Computed values

| Compound | Symmetry | System | Method | Remark | Energy of formation [eV] |
|---|---|---|---|---|---|
| CoGe4Ni | Fmmm | neutral germanium interstitial, 24-site supercell, all Δμ = 0 relative to the elemental phases | SOGGA | doubtful: it includes the strain energy of another functional's geometry | 2.7 |
| NaYP2S6 | P-1 | neutral S vacancy (site 1 of 6), 40-atom cell, from the pure elements | PBEsol | - | 1.4 |
| Fe4ScSi2 | P4_2/mnm | neutral missing iron atom, 28-site supercell, all Δμ = 0 relative to the elemental phases | MACE-MPA-0 (machine-learned potential) | - | 1.5 |
| LaSeSn | P4/nmm | neutral antisite tin on the lanthanum sublattice, 24-site supercell, all Δμ = 0 relative to the elemental phases | r2SCAN | - | 4.6 |